Computed values

compound & symmetry & system & method & remark & result \\
\hline
otherwise H-covered Si(110) & - & band of the symmetric C-H stretch of CH3 bonded to Si (one mode per cell) at the reacting site after the step SiH3CH3(g) → SiH2CH3* + H* (at two bonded surface atoms (bare Ge and bare Ge)), 1.3 nm² cell & r2SCAN+rVV10 & the product may have lower forms & ⟨d⟩ of the stretching bonds 1.094 Å; longitudinal interatomic force constant (Cartesian IFC) of the bond 30.3 eV/Å² \\
beta-Ga₂O₃ & C2/m & defect pair of substitutional Mg on the Ga site and substitutional Hf on the Ga site (MgGa–HfGa), ground-state configuration in each charge state & HSE06 & not checked against measurements & relaxation volume for q = +1, E_F at the VBM 11.9 Å3; relaxation volume ΔV_rel of the +1 charge state, Fermi energy at the conduction band edge 19.3 Å3 \\